Computed values

Formula & Space group & System & Theory & Remark & Result & experimental value \\
\hline
NbSSe & - & 2D form & DFT (PBEsol) & - & DOS near E$_F$ (about ±0.2 eV) 0.890 states/eV per atom & - \\
GeInSbTe4 & I-4m2 & on the lattice of GeBiSbTe4 & DFT (PBE) & doubtful & DOS near E$_F$ (about ±0.2 eV) 0.342 states/eV per atom & - \\
zirconium titanium niobium nitride (Zr$_2$TiNbN$_4$) & No. 47 & - & LAK & - & DOS near E$_F$ (about ±0.2 eV) 0.384 states/eV per atom & - \\
sodium copper niobium oxide (Na$_2$CuNbO$_4$) & No. 187 & - & DFT (PBEsol) & - & DOS near E$_F$ (about ±0.2 eV) 0.206 states/eV per atom & - \\
dysprosium niobium sulfide (DyNbS$_4$) & No. 119 & - & DFT (PBE) & - & DOS near E$_F$ (about ±0.2 eV) 2.184 states/eV per atom; spin polarisation of the electronic states near the Fermi level -96.79 %; largest on-site spin moment 4.861 μ_B & - \\
Ti$_3$CN$_2$ & No. 164 & +1.6% (0001) biaxial strain & DFT (PBEsol) & - & DOS near E$_F$ (about ±0.2 eV) 0.383 states/eV per atom; strain energy 8.532 meV/atom; average in-plane stress (tensile positive) 9.134 GPa & - \\
hafnium silicide (Hf$_2$Si) & No. 166 & - & r2SCAN+rVV10 & - & DOS near E$_F$ (about ±0.2 eV) 0.387 states/eV per atom; avg. Fermi velocity v$_F$ 3.264 10⁵ m/s & - \\
Fe-Ni compound Fe$_3$Ni$_2$ & No. 12 & uniaxial [001] strain of -1.5% & DFT (PBE) & - & DOS near E$_F$ (about ±0.2 eV) 1.064 states/eV per atom; spin polarisation of the electronic states near the Fermi level -56.96 %; largest on-site spin moment 2.607 μ_B; strain energy 2.816 meV/atom; uniaxial stress (tension positive) -5.027 GPa & unstrained Fe0.6Ni0.4 (alloy, Fm-3m): ordered moment 2.44 μB (polycrystal, for Fe, 298 K, disordered, neutron scattering) \\
SnCdGe2Sb4 & Cm & - & WC & - & DOS near E$_F$ (about ±0.2 eV) 0.387 states/eV per atom & - \\
Pt$_3$NiGe$_2$Si$_2$ & No. 6 & - & DFT (PBE) & - & DOS near E$_F$ (about ±0.2 eV) 0.296 states/eV per atom & - \\
iridium nickel silicide (IrNiSi$_2$) & No. 25 & +2% equibiaxial strain in (001), other strain components zero & DFT (PBE) & - & DOS near E$_F$ (about ±0.2 eV) 0.298 states/eV per atom; avg. Fermi velocity v$_F$ 5.285 10⁵ m/s & - \\
HfZr4N5 & R-3m & +2% biaxial strain in the (0001) plane, other dimensions held & DFT (PBE) & - & DOS near E$_F$ (about ±0.2 eV) 0.357 states/eV per atom; strain energy 16.27 meV/atom; average in-plane stress (tensile positive) 10.62 GPa & - \\
GaAlNAs & No. 25 & - & DFT (PBE) & - & DOS near E$_F$ (about ±0.2 eV) 0.163 states/eV per atom; avg. Fermi velocity v$_F$ 4.743 10⁵ m/s & - \\
VHfCN & No. 160 & -1.5% (0001) biaxial strain & WC & - & DOS near E$_F$ (about ±0.2 eV) 0.406 states/eV per atom; avg. Fermi velocity v$_F$ 4.287 10⁵ m/s; strain energy 7.976 meV/atom; average in-plane stress (tensile positive) -8.872 GPa & - \\
Nb-W-Mo compound Nb$_3$WMo$_3$ & No. 160 & - & DFT-LDA & - & DOS near E$_F$ (about ±0.2 eV) 0.857 states/eV per atom & - \\
cobalt platinum palladium silicide (CoPtPd$_2$Si$_4$) & No. 6 & in the unit cell of CoPtNi$_2$Si$_4$ & DFT (PBE) & - & DOS near E$_F$ (about ±0.2 eV) 0.236 states/eV per atom & - \\